1. gaseous FeI(CO)4, name: tetracarbonyliodoiron: G0W0@ωB97X-D3(BJ)//ωB97X-D3(BJ) (remark: not checked against measurements) BE of occupied level 19 (levels counted from the highest, degeneracies grouped) 17.5 eV, BE of occupied level 20 (levels counted from the highest, degeneracies grouped) 19.6 eV, BE of occupied level 21 (levels counted from the highest, degeneracies grouped) 19.9 eV, BE of occupied level 22 (levels counted from the highest, degeneracies grouped) 20.5 eV, BE of occupied level 23 (levels counted from the highest, degeneracies grouped) 35.7 eV
2. gaseous AlCl2(NMe3), name: dichloro(trimethylamine)aluminium: G0W0@ωB97X-D3(BJ)//ωB97X-D3(BJ) (remark: not checked against measurements) BE of occupied level 19 (levels counted from the highest, degeneracies grouped) 30.3 eV
3. gaseous Pt(MeCp)HMe2, name: hydridodimethyl(methylcyclopentadienyl)platinum: G0W0@ωB97X-D3(BJ)//ωB97X-D3(BJ) (remark: not checked against measurements) BE of occupied level 19 (levels counted from the highest, degeneracies grouped) 21.7 eV, BE of occupied level 20 (levels counted from the highest, degeneracies grouped) 21.8 eV, BE of occupied level 21 (levels counted from the highest, degeneracies grouped) 22.7 eV, BE of occupied level 22 (levels counted from the highest, degeneracies grouped) 24.2 eV, BE of occupied level 23 (levels counted from the highest, degeneracies grouped) 27.3 eV
4. gaseous Fe(dmbd)(CO)2, name: dicarbonyl(2,3-dimethylbutadiene)iron: G0W0@ωB97X-D3(BJ)//ωB97X-D3(BJ) (remark: not checked against measurements; a ground state's spin is unsure) BE of occupied level 19 (levels counted from the highest, degeneracies grouped) 14.5 eV, BE of occupied level 20 (levels counted from the highest, degeneracies grouped) 14.7 eV, BE of occupied level 21 (levels counted from the highest, degeneracies grouped) 14.7 eV, BE of occupied level 22 (levels counted from the highest, degeneracies grouped) 14.8 eV, BE of occupied level 23 (levels counted from the highest, degeneracies grouped) 15.4 eV, BE of occupied level 24 (levels counted from the highest, degeneracies grouped) 15.7 eV
5. gaseous Ir(thd), name: (2,2,6,6-tetramethyl-3,5-heptanedionato)iridium: G0W0@ωB97X-D3(BJ)//ωB97X-D3(BJ) (remark: not checked against measurements) BE of occupied level 19 (levels counted from the highest, degeneracies grouped) 16.8 eV, BE of occupied level 20 (levels counted from the highest, degeneracies grouped) 17.7 eV, BE of occupied level 21 (levels counted from the highest, degeneracies grouped) 17.7 eV, BE of occupied level 22 (levels counted from the highest, degeneracies grouped) 19.6 eV, BE of occupied level 23 (levels counted from the highest, degeneracies grouped) 21.0 eV, BE of occupied level 24 (levels counted from the highest, degeneracies grouped) 22.4 eV
6. gaseous WCp(NO), name: (cyclopentadienyl)(nitrosyl)tungsten: G0W0@ωB97X-D3(BJ)//ωB97X-D3(BJ) (remark: not checked against measurements; a ground state's spin is unsure; spin-contaminated) BE of occupied level 19 (levels counted from the highest, degeneracies grouped) 20.1 eV, BE of occupied level 20 (levels counted from the highest, degeneracies grouped) 20.5 eV, BE of occupied level 21 (levels counted from the highest, degeneracies grouped) 23.2 eV, BE of occupied level 22 (levels counted from the highest, degeneracies grouped) 27.6 eV, BE of occupied level 23 (levels counted from the highest, degeneracies grouped) 32.9 eV
7. gaseous Fe(dmbd), name: (2,3-dimethylbutadiene)iron: G0W0@ωB97X-D3(BJ)//ωB97X-D3(BJ) (remark: not checked against measurements) BE of occupied level 19 (levels counted from the highest, degeneracies grouped) 13.8 eV, BE of occupied level 20 (levels counted from the highest, degeneracies grouped) 13.9 eV, BE of occupied level 21 (levels counted from the highest, degeneracies grouped) 14.0 eV, BE of occupied level 22 (levels counted from the highest, degeneracies grouped) 14.8 eV, BE of occupied level 23 (levels counted from the highest, degeneracies grouped) 15.1 eV, BE of occupied level 24 (levels counted from the highest, degeneracies grouped) 15.1 eV
8. gaseous TiCl3(NEt2), name: trichloro(diethylamido)titanium: G0W0@ωB97X-D3(BJ)//ωB97X-D3(BJ) (remark: not checked against measurements) BE of occupied level 19 (levels counted from the highest, degeneracies grouped) 23.6 eV, BE of occupied level 20 (levels counted from the highest, degeneracies grouped) 24.2 eV, BE of occupied level 21 (levels counted from the highest, degeneracies grouped) 24.3 eV, BE of occupied level 22 (levels counted from the highest, degeneracies grouped) 24.9 eV, BE of occupied level 23 (levels counted from the highest, degeneracies grouped) 28.3 eV
9. gaseous Nb(SiMe3)F4, name: tetrafluoro(trimethylsilyl)niobium: G0W0@ωB97X-D3(BJ)//ωB97X-D3(BJ) (remark: not checked against measurements) BE of occupied level 19 (levels counted from the highest, degeneracies grouped) 22.4 eV, BE of occupied level 20 (levels counted from the highest, degeneracies grouped) 23.3 eV, BE of occupied level 21 (levels counted from the highest, degeneracies grouped) 35.2 eV, BE of occupied level 22 (levels counted from the highest, degeneracies grouped) 36.2 eV
10. gaseous Ta(NtBu)(NMe2)2, name: (tert-butylimido)bis(dimethylamido)tantalum: G0W0@ωB97X-D3(BJ)//ωB97X-D3(BJ) (remark: not checked against measurements) BE of occupied level 19 (levels counted from the highest, degeneracies grouped) 16.1 eV, BE of occupied level 20 (levels counted from the highest, degeneracies grouped) 17.1 eV, BE of occupied level 21 (levels counted from the highest, degeneracies grouped) 20.0 eV, BE of occupied level 22 (levels counted from the highest, degeneracies grouped) 21.9 eV, BE of occupied level 23 (levels counted from the highest, degeneracies grouped) 22.1 eV, BE of occupied level 24 (levels counted from the highest, degeneracies grouped) 22.9 eV
11. gaseous Sb(OMe)2, name: dimethoxoantimony: G0W0@ωB97X-D3(BJ)//ωB97X-D3(BJ) (remark: not checked against measurements) BE of occupied level 19 (levels counted from the highest, degeneracies grouped) 30.7 eV
12. gaseous CH2Ph, name: benzyl radical: G0W0@ωB97X-D3(BJ)//ωB97X-D3(BJ) (remark: not checked against measurements) BE of occupied level 19 (levels counted from the highest, degeneracies grouped) 24.2 eV, BE of occupied level 20 (levels counted from the highest, degeneracies grouped) 26.6 eV
13. gaseous Ru(PF3)4, name: tetrakis(trifluorophosphine)ruthenium: G0W0@ωB97X-D3(BJ)//ωB97X-D3(BJ) (remark: not checked against measurements) BE of occupied level 19 (levels counted from the highest, degeneracies grouped) 23.0 eV, BE of occupied level 20 (levels counted from the highest, degeneracies grouped) 38.5 eV, BE of occupied level 21 (levels counted from the highest, degeneracies grouped) 40.0 eV
14. gaseous Rh(hfac)(C2H4)2, name: bis(ethylene)(hexafluoroacetylacetonato)rhodium: G0W0@ωB97X-D3(BJ)//ωB97X-D3(BJ) (remark: not checked against measurements) BE of occupied level 19 (levels counted from the highest, degeneracies grouped) 15.9 eV, BE of occupied level 20 (levels counted from the highest, degeneracies grouped) 16.5 eV, BE of occupied level 21 (levels counted from the highest, degeneracies grouped) 16.8 eV, BE of occupied level 22 (levels counted from the highest, degeneracies grouped) 17.0 eV, BE of occupied level 23 (levels counted from the highest, degeneracies grouped) 17.3 eV, BE of occupied level 24 (levels counted from the highest, degeneracies grouped) 18.3 eV
15. gaseous MoCl5(NMe3), name: pentachloro(trimethylamine)molybdenum: G0W0@ωB97X-D3(BJ)//ωB97X-D3(BJ) (remark: not checked against measurements) BE of occupied level 19 (levels counted from the highest, degeneracies grouped) 16.9 eV, BE of occupied level 20 (levels counted from the highest, degeneracies grouped) 17.5 eV, BE of occupied level 21 (levels counted from the highest, degeneracies grouped) 20.9 eV, BE of occupied level 22 (levels counted from the highest, degeneracies grouped) 23.7 eV, BE of occupied level 23 (levels counted from the highest, degeneracies grouped) 24.1 eV, BE of occupied level 24 (levels counted from the highest, degeneracies grouped) 24.6 eV
16. gaseous CuH(hfac), name: (hexafluoroacetylacetonato)hydridocopper: G0W0@ωB97X-D3(BJ)//ωB97X-D3(BJ) (remark: not checked against measurements) BE of occupied level 19 (levels counted from the highest, degeneracies grouped) 15.7 eV, BE of occupied level 20 (levels counted from the highest, degeneracies grouped) 16.2 eV, BE of occupied level 21 (levels counted from the highest, degeneracies grouped) 16.2 eV, BE of occupied level 22 (levels counted from the highest, degeneracies grouped) 16.3 eV, BE of occupied level 23 (levels counted from the highest, degeneracies grouped) 17.1 eV, BE of occupied level 24 (levels counted from the highest, degeneracies grouped) 17.1 eV
17. gaseous PO(OMe)2, name: dimethoxooxophosphorus: G0W0@ωB97X-D3(BJ)//ωB97X-D3(BJ) (remark: not checked against measurements) BE of occupied level 19 (levels counted from the highest, degeneracies grouped) 24.1 eV, BE of occupied level 20 (levels counted from the highest, degeneracies grouped) 30.0 eV, BE of occupied level 21 (levels counted from the highest, degeneracies grouped) 32.1 eV, BE of occupied level 22 (levels counted from the highest, degeneracies grouped) 33.3 eV
18. gaseous GeCl(NMe2)2, name: chlorobis(dimethylamido)germanium: G0W0@ωB97X-D3(BJ)//ωB97X-D3(BJ) (remark: not checked against measurements) BE of occupied level 19 (levels counted from the highest, degeneracies grouped) 20.2 eV, BE of occupied level 20 (levels counted from the highest, degeneracies grouped) 20.8 eV, BE of occupied level 21 (levels counted from the highest, degeneracies grouped) 23.0 eV, BE of occupied level 22 (levels counted from the highest, degeneracies grouped) 24.2 eV, BE of occupied level 23 (levels counted from the highest, degeneracies grouped) 27.6 eV, BE of occupied level 24 (levels counted from the highest, degeneracies grouped) 28.1 eV
19. gaseous Mo(NtBu)Me2, name: (tert-butylimido)dimethylmolybdenum: G0W0@ωB97X-D3(BJ)//ωB97X-D3(BJ) (remark: not checked against measurements) BE of occupied level 19 (levels counted from the highest, degeneracies grouped) 22.4 eV, BE of occupied level 20 (levels counted from the highest, degeneracies grouped) 22.9 eV, BE of occupied level 21 (levels counted from the highest, degeneracies grouped) 26.7 eV